MACE-MPA-0 (machine-learned potential) gives Ni3Cu3Sn2 (space group Pm) a cell volume per atom of 13.6 Å³ per atom.
GGA-PBEsol gives KLiBi<sub>2</sub>O<sub>6</sub> (space group R32, #155) (pressure: 6 GPa) a cell volume per atom of 12.9 Å³ per atom.